Simulation summary

Task: estimate the SevenNet-l3i5 (machine-learned potential) result for GeSb2O6 [R3] (on the lattice of SnSb2O6).
Answer: elastic constant C44 25.55 GPa, Poisson's ratio (Hill average) 0.179, longitudinal speed of sound in a polycrystal 3.744 km/s, transverse speed of sound in a polycrystal 2.341 km/s and elastic Debye temperature 307.0 K

When AgBr (Fm-3m) is measured, the band gap is 2.68 eV (indirect).
Q: What does GW (G₀W₀@PBE) give for rock-salt AgBr [Fm-3m]?
A: The calculated band gap is 1.81 eV.